{"compound": "Cl6MnPd", "space_group": "P-31m, #162", "method": "r2SCAN+U+rVV10", "remark": "the magnetic order is undecided", "net spin moment [μ_B/atom]": 0.00}
{"compound": "WSiI2Cl5", "space_group": "P21/m", "method": "r2SCAN+U+rVV10", "net spin moment [μ_B/atom]": 0.00}
{"compound": "Al3Hf2N7Zn2", "space_group": "R3m, #160", "method": "DFT (r2SCAN)", "net spin moment [μ_B/atom]": 0.00}
{"compound": "Li3Se4SnTl", "space_group": "P2, #3", "method": "DFT (r2SCAN)", "net spin moment [μ_B/atom]": 0.00}